Computed values

gaseous PbH3, name: lead trihydride by B2GP-PLYP-D3(BJ)//ωB97X-D3(BJ) (remark: not checked against measurements) => vertical ionization energy 8.32 eV, adiabatic ionization energy 7.42 eV, vertical electron affinity 1.56 eV, adiabatic electron affinity 2.17 eV, anion vertical detachment energy 2.64 eV
reaction Ti(N(CH3)2)3* → Ti(N(CH3)2)2* + N(CH3)2* on Si-terminated C54-TiSi2(111) by RPBE//rev-vdW-DF2 (remark: this method puts whole depositions too far uphill) => reaction energy (each species adsorbed separately) -0.34 eV